DFT results

Crystal, Symmetry, Functional, Remark, Energy of formation [eV/atom], experiment
Ca4MgTe5, Immm, DFT-PBEsol, -, -1.5, -
GaAlNAs, Pmn2₁, LAK, doubtful: it includes the strain energy of another functional's geometry, -0.6, -
Cd₃ZnTe₄, Pmm2, PET-MAD-S 1.6 (machine-learned potential), -, -0.6, -
BaSrPd₄Sn₄, P-1, DFT-PBEsol, -, -0.7, -
NbNi2Zn3, P4/mmm, hybrid DFT (HSE06), -, -0.2, -
LuSH, P6₃/mmc, DFT (r2SCAN), -, -1.7, -
In₄P₃Sb, I-42m, r2SCAN+SOC, doubtful: it includes the strain energy of another functional's geometry, -0.3, -
Gd₃KNa₂S₆, C2/m, hybrid DFT (HSE06), -, -2.0, -
Ca₅STe₄, I-4m2, PET-OMAD-S (machine-learned potential), -, -1.5, -
TlGa3Al2N6, P3m1, hybrid DFT (HSE06), -, -0.6, -
Ta₆As₅P, P-62m, WC, -, -0.7, -
Cs6AgAuO2, P-6m2, DFT-PBEsol, -, -0.7, -
CsScSTe, R3m, PET-OMat-S (machine-learned potential), -, -1.4, -
KCs4CuO2Se, P4/mmm, MACE-MPA-0 (machine-learned potential), -, -1.1, -
CuAg₂In, I4/mmm, DFT-PBEsol, -, 0.0, -
Na2S, Pnma, r2SCAN+D3(BJ)-ATM, -, -1.3, Na2S (Fm-3m): formation enthalpy = -89.8 kcal/mol (291 K)
ZrWIr₆, P4/mmm, WC, doubtful: it includes the strain energy of another functional's geometry, -0.6, -
K₂Li₃I₅, C2/m, MACE-MPA-0+D3(BJ) (machine-learned potential), -, -1.6, -
Ga₂AlBP₄, I-42m, PBEsol+D3(BJ), doubtful: it includes the strain energy of another functional's geometry, -0.3, -
La3CaAu, Pm-3m, DFT (r2SCAN), -, -0.1, -
Mn₂PtB₂, Cmmm, DFT (LDA), doubtful: it includes the strain energy of another functional's geometry, -0.2, -
YNi₃ZnAl, P2/m, DFT (r2SCAN), -, -0.5, -
InPdAu₆, I4/mmm, DFT (LDA), doubtful: it includes the strain energy of another functional's geometry, -0.1, -
ZrRhPdAg, Pmmm, DFT-PBEsol, -, -0.6, -
Pb₃MgSnS₅, R3m, hybrid DFT (HSE06), -, -0.7, -
Rb₂SnTeO₆, R3, r2SCAN+D3(BJ), doubtful: it includes the strain energy of another functional's geometry, -1.7, -
Sn₂PtSe₆, P-31m, DFT (LDA), -, -0.4, -
Ag₅Sn, R32, DFT-PBEsol, -, 0.0, -
YTaN₂, P6₃/mmc, RPA@r2SCAN, -, -1.6, -
Fe₂GaB₂, Cmmm, hybrid DFT (HSE06), -, 0.0, -
BeCd2ZnTe4, I-4, PET-MAD-S 1.6 (machine-learned potential), -, -0.6, -
aluminum orthoarsenate (AlAsO₄), Fd-3m, AM05, -, -1.5, "AlAsO4 (P3121): formation enthalpy = -1431.1 kJ/mol, or -2.4721 eV/atom (298.15 K)"